α-cristobalite SiO2(101) with 4.9 single silanols per nm², band of the Si-O stretch of OH bonded to Si (mixed with the bend of OH bonded to Si; motion of the slab's own bonds; 5 modes per cell) at the reacting site before the step Zn-O-H* + HfCl4 → Zn-O-HfCl3* + HCl (earlier: ZnMe2 binds at O-H and loses Me as CH4, then H2O replaces the grafted group's Me with OH, releasing CH4), 1.6 nm² cell
functional: rev-vdW-DF2
remark: not checked against measurements
absolute IR intensity A per cell (E-field perpendicular to the surface): 340 km/mol